Within r2SCAN, Ta6RuRh5 (Immm) is found to have a ρλ along the worst axis of 10.3 ×10⁻¹⁶ Ω m².
Within r2SCAN, Bi2CuO4 (P4/ncc) is found to have an electron band mass of 4.90 m_0.
Mg5CuAg6 (Immm) was studied in r2SCAN, where its free-carrier plasma energy without interband screening equals 7.51 eV, its minimum unscreened plasma energy over polarizations equals 7.09 eV, its ħω of the lowest plasmon equals 8.11 eV, its −Re(ε)/Im(ε) at a wavelength of 633 nm equals 1.3, its total solar absorptance of an opaque surface equals 17 % and its luminous transmittance T_lum for a 10 nm thin film equals 30 %.
Mn2VAl (P4/mmm) was studied in r2SCAN, where its real part of the dielectric function at 633 nm equals 4.9 and its dielectric loss factor ε″ at 633 nm wavelength equals 20.